DFT results

Crystal; Symmetry; Case; Functional; Remark; Result
Be2HgZnTeSe3; Cm; -; GGA-PBEsol; -; volume 22 Å³ per atom
Ge11Si; P-4m2; -; HSE06 hybrid DFT; -; "calculated widest gap near the Fermi level 0.835 eV; calculated gap between filled and empty levels 0.835 eV"
AlGa2B2P5; Cm; S_P (site 5 of 5), 20% S doping; GGA-PBEsol; -; "calculated widest gap near the Fermi level 0.256 eV; calculated gap between filled and empty levels 0.000 eV"
KNOF2; Pnma; (100) slab, slab thickness = 13.8 Å; HSE06 hybrid DFT; -; electron affinity 3.2 eV
B2 RuV; -; Sb_V, 1 out of 16; r2SCAN meta-GGA; doubtful: the cells may be in different spin or electronic states, so their differences needn't come from the stated change; "lattice constant a 3.012 Å; mean distance from the doped site to its 8 nearest neighbours 2.662 Å; change in volume per atom 2.632 %"
Zn3Hg2Ca2S7; Cm; -; HSE06 hybrid DFT; -; energy of formation -1.0 eV per atom
SnIrHf; F-43m; (110) slab, slab thickness = 6.7 Å; r2SCAN+SOC; -; work function 4.2 eV
Ca2Li8AsP3; Pm; -; r2SCAN meta-GGA; -; energy of formation -1.0 eV per atom
LaY2Mn4Sn4; Immm; -; GGA-PBEsol; -; calculated band gap 0.0 eV
Mn3ZnO7; R-3; Ag_Zn, 1 out of 4; HSE06 hybrid DFT; "not the ground state; doubtful: it includes the strain energy of another functional's geometry"; substitution energy 4.3 eV
MoHfO5; C2/c; -; GGA-PBEsol; doubtful: it relaxed to a cell whose proportions differ from the given one's by over 8%; "hole mass (harmonic mean over directions) 0.622 m_e; shear modulus (Hill average) 22.59 GPa; Young's modulus (Hill average) 56.86 GPa; highest zone-centre vibration of the computed cell 966.5 cm⁻¹; Poisson's ratio (Hill average) 0.258; longitudinal speed of sound in a polycrystal 3.748 km/s"
A15 trichromium silicide; -; As_Cr, 1 out of 24; DFT-LDA; doubtful: it includes the strain energy of another functional's geometry; substitution energy 2.3 eV
Ag2SiTe3; Imm2; (010) slab, slab thickness = 6.5 Å; DFT-LDA; -; work function 4.9 eV
SnNa2Br4; Cmmm; neutral Sn_i, vs. pure elements, 28 atoms/cell; r2SCAN+rVV10; -; defect formation energy 2.2 eV
Ti2Cu3Si; P63/mmc; (10-10) surface, 4.2 Å film; r2SCAN meta-GGA; doubtful: the result may have an error that comes from the set-up or the analysis; largest spin moment on one atom 1.259 μB
Ti3Hf4CN6; R3m; -; v2-sregTM; -; density of states within about 0.4 eV of the Fermi level 0.343 states/eV per atom